DFT results

At the DFT-PBE level, trigonal Co$_{9}$Ta$_{2}$Ti (space group P3m1, #156) (remark: doubtful: it includes the strain energy of another functional's geometry) shows a formation energy per atom of -0.1 eV per atom.
According to DFT-PBEsol, C substituting for N (site 6 of 6) in Sc3YAl2N6 (space group Cm) (16.7% C) has a total spin moment m$_{s}$ of the cell of 0.986 μB and a largest local magnetic moment (spin contribution) of 0.287 μB.
According to DFT (LDA), a neutral oxygen vacancy (site 2 of 8) in monoclinic MgO$_{2}$Zn (space group Cm, #8) (32-atom cell, chemical potentials of the pure elements) (remark: doubtful: it includes the strain energy of another functional's geometry) has a ΔE$_{f}$ of 6.1 eV.
According to DFT-PBEsol, the (11$\bar{2}$0) face of rhombohedral C$_{2}$HfSi (space group R3m, #160) (8.2-Å-thick slab) has a ⟨d$_{NN}$⟩ of 1.932 Å, a film thickness (nucleus to nucleus) of 6.918 Å and a shortest nearest-neighbor distance of 1.813 Å.